{"formula": "α-cristobalite SiO2(101) surface with 4.9 single silanol groups per nm²", "case": "band of the O-H stretch of weakly hydrogen-bonded OH bonded to Si (one mode per cell) at the reacting site before the step Ge-O-H* + Hf(NMe2)4 → Ge-O-Hf(NMe2)3* + HNMe2 (earlier: GeCl4 binds at O-H and loses Cl as HCl, then H2O replaces the grafted group's Cl with OH, releasing HCl (three times)), 1.6 nm² cell", "xc": "PBEsol", "bond length averaged over the stretching bonds [Å]": 0.977}
{"formula": "Ge(100)-(2×1), with one SH and one H on each dimer, and every SH on the same side of the row", "case": "band of the S-H stretch of weakly hydrogen-bonded SH bonded to Ge (one mode per cell) at the reacting site after the step S-H* + SiMe3(NMe2) → S-SiMe3* + HNMe2, 1.3 nm² cell", "xc": "rev-vdW-DF2", "remark": "the product may have lower forms", "bond length averaged over the stretching bonds [Å]": 1.369}